elementary step CHCCHC* → CCHC* + CH* on Ir(111) at an O precoverage of 5.8 nm⁻², supercell area of 1.03 nm² by rev-vdW-DF2 (remark: this method missed its lab check on clean surfaces' barriers; the barrier may be too high, as the path starts above the reactants' lowest state; the layer rearranges into a higher form than its reference, and a lower one may exist; the clean surface's value is doubtful) -> change in transition-state energy from the clean surface, with both energies relative to the gas 1.40 eV
reaction Ru(Me-amd)2(CO)2* → Ru(Me-amd)(CO)2* + Me-amd* on Ru(10-15) precovered with 23.6 B per nm², 1.69 nm² cell, Me-amd: N,N'-dimethylacetamidinate by rev-vdW-DF2 (remark: this method missed its lab check on clean surfaces' barriers; the search may have missed a lower arrangement of the layer; the barrier may be too low, as DFT didn't follow the whole path; it binds differently on the clean surface; the clean surface's cell may differ in width) -> change in transition-state energy from the clean surface, with both energies relative to the gas 3.36 eV
elementary step CH$_{3}$OH* → CH$_{3}$O* + H* on C$_{6}$H$_{6}$-covered Mo(110) with 1.7 preadsorbed C$_{6}$H$_{6}$ per nm², supercell area of 1.75 nm² by rev-vdW-DF2 (remark: this method missed its lab check on clean surfaces' barriers; the clean surface's cell may differ in width) -> change in transition-state energy from the clean surface, with both energies relative to the gas 0.14 eV
SiH$_{3}$Cl* → SiH$_{3}$* + Cl* on O-precovered, Si-terminated tetragonal WSi$_{2}$(112) (12.9 O/nm²), supercell area of 1.24 nm² by r2SCAN+rVV10//rev-vdW-DF2 (remark: the same calculation in rev-vdW-DF2 missed its lab check on clean surfaces' barriers; the surface itself rearranges; may include a further rebuilding of the surface; it binds differently on the clean surface) -> change in transition-state energy from the clean surface, with both energies relative to the gas 1.15 eV